DFT results

Task: estimate the HSE06+SOC result for n-type conduction in triclinic C₉H₇NaO₇ (P-1) (remark: The electrons are so heavy that they may hop rather than move in bands, which the calculation assumes).
Answer: thermoelectric power (TEP) at room temperature with doping of 1e+18 per cubic centimetre -725 μV K⁻¹, thermoelectric power (TEP) at room temperature with doping of 1e+19 per cubic centimetre -527 μV K⁻¹, thermoelectric power (TEP) at room temperature with doping of 1e+20 per cubic centimetre -328 μV K⁻¹ and thermoelectric power (TEP) at room temperature with doping of 1e+21 per cubic centimetre -124 μV K⁻¹

Q: What does r2SCAN+SOC give for holes in the valence band of monoclinic BaCuN (C2/c) (remark: The undoped crystal's own electrons and holes change the coefficient by 10 μV/K or more up to 10²⁰ per cm³ at 300 K, up to 10²⁰ at 600 K and up to 10²¹ at 900 K, and the second set's often at heavier doping and lower temperature too. Those values, of which some even have their sign reversed, hang on the gap, and on giving electrons and holes the same relaxation time. r2SCAN can close a real gap. HSE06 gives these bands a gap of 0.55 eV)?
A: The thermoelectric power (TEP) at room temperature with doping of 1e+18 per cubic centimetre is -41 μV K⁻¹, the thermoelectric power (TEP) at room temperature with doping of 1e+19 per cubic centimetre is -13 μV K⁻¹, the thermoelectric power (TEP) at room temperature with doping of 1e+20 per cubic centimetre is 100 μV K⁻¹ and the thermoelectric power (TEP) at room temperature with doping of 1e+21 per cubic centimetre is 55 μV K⁻¹.

Q: What does HSE06+SOC give for n-type conduction in pyrochlore yttrium dititanate?
A: The thermoelectric power (TEP) at room temperature with doping of 1e+18 per cubic centimetre is -547 μV K⁻¹, the thermoelectric power (TEP) at room temperature with doping of 1e+19 per cubic centimetre is -350 μV K⁻¹, the thermoelectric power (TEP) at room temperature with doping of 1e+20 per cubic centimetre is -171 μV K⁻¹ and the thermoelectric power (TEP) at room temperature with doping of 1e+21 per cubic centimetre is -80 μV K⁻¹.

Q: What does r2SCAN+SOC give for n-type conduction in hexagonal DyCuSn (P6₃/mmc) (remark: The undoped crystal's own electrons and holes change the coefficient by 10 μV/K or more up to 10²¹ per cm³ at 300 K, up to 10²¹ at 600 K and up to 10²¹ at 900 K, and the second set's often at heavier doping and lower temperature too. Those values hang on the overlap, and on giving electrons and holes the same relaxation time. r2SCAN can close a real gap. In the DFT code and without spin-orbit coupling, HSE06 gives these bands no gap)?
A: The thermoelectric power (TEP) at room temperature with doping of 1e+18 per cubic centimetre is -3 μV K⁻¹, the thermoelectric power (TEP) at room temperature with doping of 1e+19 per cubic centimetre is -3 μV K⁻¹, the thermoelectric power (TEP) at room temperature with doping of 1e+20 per cubic centimetre is -3 μV K⁻¹ and the thermoelectric power (TEP) at room temperature with doping of 1e+21 per cubic centimetre is -2 μV K⁻¹.

Q: What does r2SCAN+SOC give for n-type conduction in NaCl-type gallium mononitride (remark: The undoped crystal's own electrons and holes change the coefficient by 10 μV/K or more up to 10¹⁸ per cm³ at 900 K, and the second set's often at heavier doping and lower temperature too. Those values hang on the gap, and on giving electrons and holes the same relaxation time. r2SCAN usually makes a gap too narrow. HSE06 gives these bands a gap of 1.90 eV)?
A: The thermoelectric power (TEP) at room temperature with doping of 1e+18 per cubic centimetre is -414 μV K⁻¹, the thermoelectric power (TEP) at room temperature with doping of 1e+19 per cubic centimetre is -222 μV K⁻¹ and the thermoelectric power (TEP) at room temperature with doping of 1e+20 per cubic centimetre is -73 μV K⁻¹.

Q: What does r2SCAN+SOC give for n-type conduction in tetragonal Ba₃Si₄ (P4₂/mnm) (remark: The undoped crystal's own electrons and holes change the coefficient by 10 μV/K or more up to 10¹⁹ per cm³ at 300 K, up to 10²⁰ at 600 K and up to 10²⁰ at 900 K, and the second set's often at heavier doping and lower temperature too. Those values hang on the gap, and on giving electrons and holes the same relaxation time. r2SCAN usually makes a gap too narrow. HSE06 gives these bands a gap of 0.33 eV)?
A: The thermoelectric power (TEP) at room temperature with doping of 1e+18 per cubic centimetre is -90 μV K⁻¹, the thermoelectric power (TEP) at room temperature with doping of 1e+19 per cubic centimetre is -174 μV K⁻¹, the thermoelectric power (TEP) at room temperature with doping of 1e+20 per cubic centimetre is -88 μV K⁻¹ and the thermoelectric power (TEP) at room temperature with doping of 1e+21 per cubic centimetre is -57 μV K⁻¹.

Q: What does HSE06+SOC give for holes in the valence band of monoclinic ordered Hg₀.₅Cd₀.₅Te (Cm)?
A: The thermoelectric power (TEP) at room temperature with doping of 1e+18 per cubic centimetre is 443 μV K⁻¹, the thermoelectric power (TEP) at room temperature with doping of 1e+19 per cubic centimetre is 250 μV K⁻¹, the thermoelectric power (TEP) at room temperature with doping of 1e+20 per cubic centimetre is 92 μV K⁻¹ and the thermoelectric power (TEP) at room temperature with doping of 1e+21 per cubic centimetre is 27 μV K⁻¹.

Q: What does r2SCAN+SOC give for holes in the valence band of orthorhombic barium hexafluorohafnate (Cmme)?
A: The thermoelectric power (TEP) at room temperature with doping of 1e+18 per cubic centimetre is 689 μV K⁻¹, the thermoelectric power (TEP) at room temperature with doping of 1e+19 per cubic centimetre is 491 μV K⁻¹, the thermoelectric power (TEP) at room temperature with doping of 1e+20 per cubic centimetre is 298 μV K⁻¹ and the thermoelectric power (TEP) at room temperature with doping of 1e+21 per cubic centimetre is 132 μV K⁻¹.

Task: estimate the r2SCAN+SOC result for n-type conduction in monoclinic Zn₃GeF₈ (Cm).
Answer: thermoelectric power (TEP) at room temperature with doping of 1e+18 per cubic centimetre -568 μV K⁻¹, thermoelectric power (TEP) at room temperature with doping of 1e+19 per cubic centimetre -374 μV K⁻¹, thermoelectric power (TEP) at room temperature with doping of 1e+20 per cubic centimetre -203 μV K⁻¹ and thermoelectric power (TEP) at room temperature with doping of 1e+21 per cubic centimetre -65 μV K⁻¹

Q: What does HSE06+SOC give for n-type conduction in orthorhombic tin(II) oxide (Pca2₁)?
A: The thermoelectric power (TEP) at room temperature with doping of 1e+18 per cubic centimetre is -488 μV K⁻¹, the thermoelectric power (TEP) at room temperature with doping of 1e+19 per cubic centimetre is -295 μV K⁻¹, the thermoelectric power (TEP) at room temperature with doping of 1e+20 per cubic centimetre is -138 μV K⁻¹ and the thermoelectric power (TEP) at room temperature with doping of 1e+21 per cubic centimetre is -51 μV K⁻¹.

Q: What does r2SCAN+SOC give for n-type conduction in tetragonal ThAl₄C₄ (I4/m) (remark: The undoped crystal's own electrons and holes change the coefficient by 10 μV/K or more up to 10¹⁹ per cm³ at 300 K, up to 10²⁰ at 600 K and up to 10²⁰ at 900 K, and the second set's often at heavier doping and lower temperature too. Those values hang on the gap, and on giving electrons and holes the same relaxation time. r2SCAN usually makes a gap too narrow. HSE06 gives these bands a gap of 0.35 eV)?
A: The thermoelectric power (TEP) at room temperature with doping of 1e+18 per cubic centimetre is -210 μV K⁻¹, the thermoelectric power (TEP) at room temperature with doping of 1e+19 per cubic centimetre is -304 μV K⁻¹, the thermoelectric power (TEP) at room temperature with doping of 1e+20 per cubic centimetre is -152 μV K⁻¹ and the thermoelectric power (TEP) at room temperature with doping of 1e+21 per cubic centimetre is -28 μV K⁻¹.

Task: estimate the r2SCAN+SOC result for holes in the valence band of trigonal Ca₃ZnGe₅O₁₄ (P321) (remark: The holes are so heavy that they may hop rather than move in bands, which the calculation assumes).
Answer: thermoelectric power (TEP) at room temperature with doping of 1e+18 per cubic centimetre 778 μV K⁻¹, thermoelectric power (TEP) at room temperature with doping of 1e+19 per cubic centimetre 579 μV K⁻¹, thermoelectric power (TEP) at room temperature with doping of 1e+20 per cubic centimetre 380 μV K⁻¹ and thermoelectric power (TEP) at room temperature with doping of 1e+21 per cubic centimetre 176 μV K⁻¹

Q: What does HSE06+SOC give for holes in the valence band of cubic Mg₆ZrS₈ (Fm-3m)?
A: The thermoelectric power (TEP) at room temperature with doping of 1e+18 per cubic centimetre is 620 μV K⁻¹, the thermoelectric power (TEP) at room temperature with doping of 1e+19 per cubic centimetre is 422 μV K⁻¹, the thermoelectric power (TEP) at room temperature with doping of 1e+20 per cubic centimetre is 232 μV K⁻¹ and the thermoelectric power (TEP) at room temperature with doping of 1e+21 per cubic centimetre is 89 μV K⁻¹.

Task: estimate the HSE06+SOC result for holes in the valence band of monoclinic lead(II) selenite (P2₁/m).
Answer: thermoelectric power (TEP) at room temperature with doping of 1e+18 per cubic centimetre 590 μV K⁻¹, thermoelectric power (TEP) at room temperature with doping of 1e+19 per cubic centimetre 392 μV K⁻¹, thermoelectric power (TEP) at room temperature with doping of 1e+20 per cubic centimetre 199 μV K⁻¹ and thermoelectric power (TEP) at room temperature with doping of 1e+21 per cubic centimetre 55 μV K⁻¹

Task: estimate the r2SCAN+SOC result for holes in the valence band of orthorhombic calcium borohydride borate (Cmc2₁).
Answer: thermoelectric power (TEP) at room temperature with doping of 1e+18 per cubic centimetre 633 μV K⁻¹, thermoelectric power (TEP) at room temperature with doping of 1e+19 per cubic centimetre 435 μV K⁻¹, thermoelectric power (TEP) at room temperature with doping of 1e+20 per cubic centimetre 242 μV K⁻¹ and thermoelectric power (TEP) at room temperature with doping of 1e+21 per cubic centimetre 83 μV K⁻¹

Task: estimate the HSE06+SOC result for holes in the valence band of monoclinic cesium hydroselenate (P2₁/c) (remark: The holes are so heavy that they may hop rather than move in bands, which the calculation assumes).
Answer: thermoelectric power (TEP) at room temperature with doping of 1e+18 per cubic centimetre 772 μV K⁻¹, thermoelectric power (TEP) at room temperature with doping of 1e+19 per cubic centimetre 574 μV K⁻¹, thermoelectric power (TEP) at room temperature with doping of 1e+20 per cubic centimetre 375 μV K⁻¹ and thermoelectric power (TEP) at room temperature with doping of 1e+21 per cubic centimetre 179 μV K⁻¹

Task: estimate the r2SCAN+SOC result for holes in the valence band of monoclinic ordered Hg₀.₅Zn₀.₅Te (Cm) (remark: The undoped crystal's own electrons and holes change the coefficient by 10 μV/K or more up to 10¹⁸ per cm³ at 600 K and up to 10¹⁹ at 900 K, and the second set's often at heavier doping and lower temperature too. Those values, of which some even have their sign reversed, hang on the gap, and on giving electrons and holes the same relaxation time. r2SCAN usually makes a gap too narrow. HSE06 gives these bands a gap of 0.72 eV).
Answer: thermoelectric power (TEP) at room temperature with doping of 1e+18 per cubic centimetre 386 μV K⁻¹, thermoelectric power (TEP) at room temperature with doping of 1e+19 per cubic centimetre 215 μV K⁻¹, thermoelectric power (TEP) at room temperature with doping of 1e+20 per cubic centimetre 93 μV K⁻¹ and thermoelectric power (TEP) at room temperature with doping of 1e+21 per cubic centimetre 28 μV K⁻¹

Q: What does r2SCAN+SOC give for n-type conduction in β-mercury diiodate?
A: The thermoelectric power (TEP) at room temperature with doping of 1e+18 per cubic centimetre is -576 μV K⁻¹, the thermoelectric power (TEP) at room temperature with doping of 1e+19 per cubic centimetre is -379 μV K⁻¹, the thermoelectric power (TEP) at room temperature with doping of 1e+20 per cubic centimetre is -195 μV K⁻¹ and the thermoelectric power (TEP) at room temperature with doping of 1e+21 per cubic centimetre is -64 μV K⁻¹.

Task: estimate the r2SCAN+SOC result for holes in the valence band of tetragonal neodymium oxytelluride (I4/mmm).
Answer: thermoelectric power (TEP) at room temperature with doping of 1e+18 per cubic centimetre 608 μV K⁻¹, thermoelectric power (TEP) at room temperature with doping of 1e+19 per cubic centimetre 415 μV K⁻¹, thermoelectric power (TEP) at room temperature with doping of 1e+20 per cubic centimetre 242 μV K⁻¹ and thermoelectric power (TEP) at room temperature with doping of 1e+21 per cubic centimetre 91 μV K⁻¹

Task: estimate the r2SCAN+SOC result for holes in the valence band of dolomite-type MgSn(BO₃)₂.
Answer: thermoelectric power (TEP) at room temperature with doping of 1e+18 per cubic centimetre 815 μV K⁻¹, thermoelectric power (TEP) at room temperature with doping of 1e+19 per cubic centimetre 616 μV K⁻¹, thermoelectric power (TEP) at room temperature with doping of 1e+20 per cubic centimetre 419 μV K⁻¹ and thermoelectric power (TEP) at room temperature with doping of 1e+21 per cubic centimetre 226 μV K⁻¹

Task: estimate the HSE06+SOC result for n-type conduction in monoclinic ordered GeSe₁.₅S₀.₅ (Cm).
Answer: thermoelectric power (TEP) at room temperature with doping of 1e+18 per cubic centimetre -406 μV K⁻¹, thermoelectric power (TEP) at room temperature with doping of 1e+19 per cubic centimetre -215 μV K⁻¹ and thermoelectric power (TEP) at room temperature with doping of 1e+20 per cubic centimetre -70 μV K⁻¹

Task: estimate the HSE06+SOC result for holes in the valence band of rhombohedral lithium hexafluoroaurate (R-3) (remark: The holes are so heavy that they may hop rather than move in bands, which the calculation assumes).
Answer: thermoelectric power (TEP) at room temperature with doping of 1e+18 per cubic centimetre 812 μV K⁻¹, thermoelectric power (TEP) at room temperature with doping of 1e+19 per cubic centimetre 614 μV K⁻¹, thermoelectric power (TEP) at room temperature with doping of 1e+20 per cubic centimetre 416 μV K⁻¹ and thermoelectric power (TEP) at room temperature with doping of 1e+21 per cubic centimetre 219 μV K⁻¹

Task: estimate the r2SCAN+SOC result for holes in the valence band of monoclinic C₁₂H₁₈BaN₈O₁₀ (C2).
Answer: thermoelectric power (TEP) at room temperature with doping of 1e+18 per cubic centimetre 722 μV K⁻¹, thermoelectric power (TEP) at room temperature with doping of 1e+19 per cubic centimetre 524 μV K⁻¹, thermoelectric power (TEP) at room temperature with doping of 1e+20 per cubic centimetre 324 μV K⁻¹ and thermoelectric power (TEP) at room temperature with doping of 1e+21 per cubic centimetre 109 μV K⁻¹

Task: estimate the HSE06+SOC result for n-type conduction in β-NaFeO2-type zinc germanium dinitride.
Answer: thermoelectric power (TEP) at room temperature with doping of 1e+18 per cubic centimetre -300 μV K⁻¹, thermoelectric power (TEP) at room temperature with doping of 1e+19 per cubic centimetre -126 μV K⁻¹ and thermoelectric power (TEP) at room temperature with doping of 1e+20 per cubic centimetre -33 μV K⁻¹